Computed values

We ran r2SCAN-D4/SMD//B3LYP-D4 with no outer waters on the aqueous conversion of [Zn(C2H3O2)3(H2O)3]⁻ (octahedral, singlet, ligand bound by 3 carboxyl O) to [Zn(C2H3O2)3]⁻ (octahedral, singlet, ligand bound by 6 carboxyl O) (balanced by liquid water; ligand, in any protonation state: acetate) (remark: not checked against measurements) and found that its Gibbs energy change under standard-state conditions at 25 °C is -6.7 kJ mol⁻¹.

When the aqueous conversion of [Sr(SO4)(OH)(H2O)5]⁻ (capped trigonal prismatic, singlet, ligand bound by 1 sulfuryl O) to [Sr(SO4)(OH)(H2O)3]⁻ (trigonal prismatic, singlet, ligand bound by 2 sulfuryl O) (balanced by liquid water; ligand, in any protonation state: sulfate) is calculated with LC-ωPBE-D3(BJ)/SMD//B3LYP-D4 with no outer waters (remark: not checked against measurements), the Gibbs energy change under standard-state conditions at 25 °C is 1.4 kJ mol⁻¹.

We ran ωB97M-V/SMD//B3LYP-D4 with no outer waters on the aqueous conversion of [Te(C2HO4)(OH)3] (seesaw, singlet, ligand bound by 1 carboxyl O, protonated at carboxyl O) to [Te(C2O4)(OH)2] (seesaw, singlet, ligand bound by 2 carboxyl O) (balanced by liquid water; ligand, in any protonation state: oxalate) (remark: not checked against measurements) and found that its Gibbs energy change under standard-state conditions at 25 °C is 2.9 kJ mol⁻¹.

We ran PBE0-D3(BJ)/SMD//B3LYP-D4 with no outer waters on the aqueous conversion of [Fe(C2O4)2(H2O)2]²⁻ (octahedral, quintet, ligand bound by 4 carboxyl O) to [Fe(C2O4)2(H2O)3]²⁻ (octahedral, quintet, ligand bound by 3 carboxyl O) (balanced by liquid water; ligand, in any protonation state: oxalate) (remark: not checked against measurements) and found that its Gibbs energy change under standard-state conditions at 25 °C is 28.4 kJ mol⁻¹.

When the aqueous conversion of [Pd(C3H2O4)2]²⁻ (square planar, singlet, ligand bound by 4 carboxyl O) to [Pd(C3H2O4)2(H2O)]²⁻ (square planar, singlet, ligand bound by 3 carboxyl O) (balanced by liquid water; ligand, in any protonation state: malonate) is calculated with PBE0-D3(BJ)/SMD//B3LYP-D4 with no outer waters (remark: not checked against measurements), the Gibbs energy change under standard-state conditions at 25 °C is 31.3 kJ mol⁻¹.

We ran PBE0-D3(BJ)/SMD//B3LYP-D4 with no outer waters on the aqueous conversion of [Co(CH2N5)(OH)(H2O)4]⁺ (octahedral, singlet, ligand bound by 1 ring N) to [Co(CH3N5)(OH)2(H2O)3]⁺ (octahedral, singlet, ligand bound by 1 ring N, protonated at ring N) (balanced by liquid water; ligand, in any protonation state: 5-aminotetrazolate) (remark: not checked against measurements; a structure keeps a stray imaginary mode) and found that its Gibbs energy change under standard-state conditions at 25 °C is 0.9 kJ mol⁻¹.

We ran ωB97M-V/SMD//B3LYP-D4 with no outer waters on the aqueous conversion of [Co(C3H4N2)2(H2O)4]³⁺ (octahedral, singlet, ligand bound by 2 ring N, protonated at ring N ×2) to [Co(C3H4N2)2(H2O)4]³⁺ (octahedral, quintet, ligand bound by 2 ring N, protonated at ring N ×2) (ligand, in any protonation state: imidazole) (remark: not checked against measurements) and found that its Gibbs energy change under standard-state conditions at 25 °C is 43.3 kJ mol⁻¹.

When the aqueous conversion of [Au(C2H4NO2)(OH)(H2O)]⁺ (square planar, singlet, ligand bound by 1 amine N and 1 carboxyl O) to [Au(C2H5NO2)(OH)2(H2O)]⁺ (square planar, singlet, ligand bound by 1 amine N, protonated at carboxyl O) (balanced by liquid water; ligand, in any protonation state: glycinate) is calculated with r2SCAN-D4/SMD//B3LYP-D4 with no outer waters (remark: not checked against measurements), the Gibbs energy change under standard-state conditions at 25 °C is 23.5 kJ mol⁻¹.